DFT results

With rev-vdW-DF2//r²SCAN+rVV10, we obtain for BuOH adsorbed on dried amorphous SiO2, with strained, exposed Si and 1.4 free OH per nm² (0.69 intact molecules per nm²) (remark: the same calculation in r2SCAN+rVV10 missed its lab check; one small patch, and a learned potential made the glass; the surface is metastable, as it has a lower form) an adsorption energy E_ads (negative = exothermic) of -1.49 eV.
Calculations on gaseous OsF3⁺ (triplet, cation of: osmium trifluoride) with ωB97X-D3(BJ) yield an E_ZPE of 0.185 eV.
Calculations on F on O's site next to a vacancy of Si in Si2N2O (space group Cmc21) (charge -1, spin 1, about C1 symmetry, nucleus: N with 2 Si at 1.68 to 1.69 Å, with the most spin) with r²SCAN on HSE06 geometries yield a quadrupolar coupling constant CQ for nitrogen-14 of 5.07 MHz and an atomic spin population (Voronoi partitioning) of 0.765 electrons.
With DFT-r2SCAN, we obtain for a Mg substitutional on Hf in monoclinic HfO₂ (space group P2₁/c) (spin magnetic moments of 1 and 0 μB in charge states +1 and 0, respectively) (remark: the same atoms are lower as another defect; the host also self-traps holes; from an extrapolated curve; such barriers missed their lab check, and real ones can be far lower) a classical barrier to hole trapping by the defect in charge state 0, from configuration-coordinate curves of 0.12 eV and a ΔEb for h⁺ capture (Marcus), initial charge state 0 of 0.15 eV.
With transition-state theory on r²SCAN+rVV10, we obtain for methylsilane adsorbed on H-terminated Si(110) (one H per top-layer Si atom) (10 Pa gas pressure, 1.25 nm² cell) (remark: not checked against measurements) a lg θeq for molecular adsorption at 250 °C, with no reactions considered of -9.1.
With transition-state theory on PBE0-D3(BJ), we obtain for the gas-phase reaction SiH2(NMe2)2 + H2O → SiH2(NMe2)(OH) + HNMe2 (remark: not checked against measurements; the barrier from the reactants' complex may be much higher) a log10(k′/s⁻¹), with k′ the pseudo-first-order rate constant at 100 Pa co-reactant and 200 °C of -4.4, a log10(k′/s⁻¹), with k′ the pseudo-first-order rate constant at 100 Pa co-reactant and 300 °C of -3.2 and a log10(k′/s⁻¹), with k′ the pseudo-first-order rate constant at 100 Pa co-reactant and 400 °C of -2.4.
Calculations on gaseous GeEt3⁺ (singlet, cation of: triethylgermanium) with ωB97X-D3(BJ) yield an E_ZPE of 5.355 eV.
Calculations on atomic O coadsorbed with 4.0 preadsorbed C atoms per nm² on Rh(111) (periodic surface cell of 1.01 square nanometres) with rev-vdW-DF2 (remark: this method missed its lab check on clean surfaces) yield a formation energy referenced to gas-phase H₂O and H₂ of 0.53 eV and a change in E_ads with respect to the pristine surface (positive = less strongly bound) of 0.32 eV.
With transition-state theory with Eckart tunneling on PBE0-D3(BJ)//ωB97X-D3(BJ), we obtain for the gas-phase reaction CH3CH2SH + cyclo[NHSiH2NHSiH2] → CH3CH2SSiH2NHSiH2NH2 (second reactant: a molecular model of a silazane ring of two Si; surface modeled: silicon nitride) (remark: not checked against measurements; a structure keeps a stray imaginary mode) a log10 of the high-pressure-limit rate constant (cm³ molecule⁻¹ s⁻¹) at 100 °C of -24.7, a log10 of the high-pressure-limit rate constant (cm³ molecule⁻¹ s⁻¹) at 200 °C of -22.8, a log10 of the high-pressure-limit rate constant (cm³ molecule⁻¹ s⁻¹) at 300 °C of -21.5 and a log10 of the high-pressure-limit rate constant (cm³ molecule⁻¹ s⁻¹) at 400 °C of -20.6.
Calculations on the reaction C5H13O2Si* + H2 → C5H14O2Si + H* at a full inhibitor layer of trimethoxy(propyl)silane (bound by Si(nPr)(OMe)3 → SiC5H13O2* + CH2O* + ½ H2; 2.0 per nm²) on bare W(110) (1.48 nm² cell) with r²SCAN+rVV10 (remark: the reference surface relaxed to a lower form) yield a lower bound on the saddle-point imaginary frequency of 744 1/cm and a zero-point correction to the TS energy referenced to the separated reactants of 0.13 eV.
Calculations on a full inhibitor layer of imidazole (bound by imidazole → C3H3N2* + ½ H2) on bare TiN(100) (1.78 nm² cell, 3.9 molecules per nm²) with r²SCAN+rVV10 (remark: this method missed its lab check on layers' densities and losses) yield a mean ΔEr per molecule of -1.14 eV and a reaction energy for refilling the vacancy left by the most weakly bound molecule of -1.35 eV.
With RPBE//rev-vdW-DF2, we obtain for SiO/Al₃Sc(111) with mixed Al/Sc termination (remark: the same calculation in rev-vdW-DF2 missed its lab check on binding energies) an adsorption free energy in the harmonic approximation at 200 °C and 10 Pa of -0.81 eV, an adsorption free energy in the harmonic approximation at 300 °C and 10 Pa of -0.57 eV and an adsorption free energy in the harmonic approximation at 400 °C and 10 Pa of -0.33 eV.
Calculations on H replacing one Se atom in isolated 1L pentagonal PdSe₂ with DFT-HSE06 (remark: a hybrid suits the metal reservoir poorly; not checked against measurements) yield an E_form (neutral, H₂(g) and Se(s) reservoirs) of 2.31 eV.
With CCSD(T)//PBE0-D3(BJ), we obtain for the gas-phase reaction MgCp2(CO) → MgCp2 + CO (remark: not checked against measurements; a ligand is only loosely held) a BDE at 298 K of 5.0 kJ/mol.
Calculations on a C substitutional on N in α-Si₃N₄ (space group P31c) (substitutional 2a site bonded to 3 Si, mean bond length at the site 1.73 Å, atoms exchanged with the pure elemental phases) with rev-vdW-DF2 with HSE06 band edges (remark: not checked against measurements) yield a defect formation energy at mid-gap of 2.90 eV and an energetically most favorable charge state, Fermi level halfway between VBM and CBM of -1 e.
Calculations on Al–I bond scission in AlI* to give Al* and I* on Al-terminated Al₃Ta(110) with harmonic transition-state theory on rev-vdW-DF2 (remark: this method missed its lab check on barriers; the saddle has no imaginary mode on a rigid slab) yield a log10 of the reverse rate coefficient in s⁻¹ per surface site at 300 °C, for unit coverages of the reacting species of 8.5 and a reactive sticking coefficient at 300 °C (log10) of 0.0.
Calculations on the aqueous reaction in which HF breaks the Ge-Ge bond of the Ge model cluster GeH(OH)₂-GeH₃ (3 additional explicit water molecules, 1 M etchant, direct pathway without an adduct, not the lowest path found) with ωB97M-V/SMD//B3LYP-D4 (remark: this method missed its lab check; ωB97M-V's barriers for Ge and SiGe are far above those from measured etch rates) yield a ΔG‡ at 25 °C (maximum rise in G from the reactants or any prior minimum) of 142.8 kJ/mol.
Calculations on an O atom (bonded to 1 In, 1 Ga and 1 Zn; 2.93 Å from the defect) at an O vacancy (charge 0; the missing O was bonded to 1 In, 2 Ga and 1 Zn; nearest metals In at 1.6 Å, Zn at 2.0 Å, Ga at 2.3 Å, Ga at 2.5 Å and Ga at 2.8 Å) in amorphous InGaZnO₄ (a-InGaZnO₄) with DFT-r2SCAN (remark: such values missed their lab check; a learned potential made the glass) yield an oxygen-17 quadrupolar coupling C_Q of 4.69 MHz and an asymmetry parameter of the nuclear quadrupole interaction of 0.17.
Calculations on Ca-doped tetragonal (P42/nmc) ZrO₂ with Ca on 3.12% of cation sites and compensating vacancies on 1.56% of O sites (coherent with the (001) plane of the polar phase at 0% biaxial strain, in its own most stable orientation, one SQS supercell (Zr₃₁CaO₆₃)) with r²SCAN+rVV10 (remark: this method missed its lab check) yield a mean static dielectric constant at fixed strain of 50.1, an out-of-plane static permittivity at fixed strain, fourfold axis in plane of 66.4, an ε_min^S (static, smallest principal value) of 19.2, an intermediate principal static κ at fixed strain of 60.5 and a highest principal component of the static clamped-strain permittivity of 70.6.
Calculations on gaseous RuCl2(CO)2 (name: dicarbonyldichlororuthenium) with ωB97M-V//ωB97X-D3(BJ) yield a multiplicity of the electronic ground state of 1.
Calculations on the gas-phase reaction Rh(C2H4)2(acac) → Rh(C2H4)(acac) + C2H4 (acac: acetylacetonate) with r²SCAN-D4//PBE0-D3(BJ) (remark: not checked against measurements) yield a 298 K enthalpy of reaction of 190.0 kJ/mol.
Calculations on a free-standing 0.33 nm thick (100) film of TiSi (space group Pnma) (4 atomic layers, both faces Ti-terminated and cut 0.86 Å above the next Si layer, 300 K, current along [010]) with PBEsol on rescaled r²SCAN geometries (remark: not checked against measurements; very sensitive to the Fermi level) yield a G_ball/W (ΔEF = -0.2 eV) of 2.90 G₀/nm, a G_ball/W (ΔEF = -0.1 eV) of 2.05 G₀/nm, a G_ball/W (ΔEF = +0.1 eV) of 1.48 G₀/nm and a G_ball/W (ΔEF = +0.2 eV) of 2.42 G₀/nm.
Calculations on the reaction Mo(N(CH3)2)4(g) + 2 SiH3CH3(g) → MoSi2(s) + 2 HN(CH3)2(g) + 2 CH3NCH2(g) + 2 H2(g) + 2 CH4(g) with ωB97M-V with measured sublimation enthalpies and rev-vdW-DF2's formation energy of the solid (remark: this method missed its lab check) yield a heat of reaction at 298 K (ΔH) of -2.35 eV.
Experimentally, Ge (Fd-3m) has a defect level above the valence band of 0.34 eV (for Fe, acceptor, A- state, resistivity) and a defect level below the conduction band of 0.27 eV (for Fe, acceptor). Calculations on substitutional Fe in diamond-cubic Ge (space group Fd-3m) with DFT-HSE06 (remark: an unsure finite-size correction; spin-orbit coupling matters here, and is left out; may be too deep; less sure for a partly filled d or f shell; this method missed its lab check) yield a (0/-) acceptor level above the valence band of 0.23 eV and a (0/-) acceptor level below the conduction band of 0.53 eV.